First-principles data

## monoclinic K2MoF5 in C2/c, (100) facet
r²SCAN+U results
surface energy γ: 0.26 J/m²

## Sc7Al3 in Immm, (012) surface
DFT (PBEsol) results
surface energy γ: 1.45 J/m²

## rhombohedral Mo3Te4 in R-3, (01-12) facet
DFT (r2SCAN) results
surface energy γ: 0.37 J/m²

## rhombohedral CeNi(BO3)2 in R-3, (10-14) facet
r²SCAN+U results
surface energy γ: 0.79 J/m²